compound, symmetry, functional, remark, energy of mixing from GaGeTe and GaSiTe in the R-3m structure [meV/atom]
ordered GaSi0.75Ge0.25Te, Cm, HSE, doubtful: it includes the strain energy of another functional's geometry, 0.877